uncharged aqueous species [RuF6(H2O)], pentagonal bipyramidal, triplet by ωB97M-V/SMD//B3LYP-D4 with no outer waters → min. Ru-F Wiberg bond order (WBO) 0.64, highest Wiberg bond index (WBI) between Ru and F 0.68, Wiberg bond index for Ru–O(aqua) 0.43
aqueous [RuF4(OH)(H2O)]²⁻, octahedral, doublet by ωB97M-V/SMD//B3LYP-D4 with no outer waters → min. Ru-F Wiberg bond order (WBO) 0.34, highest Wiberg bond index (WBI) between Ru and F 0.40, WBI(Ru–OH) 0.59, Wiberg bond index for Ru–O(aqua) 0.26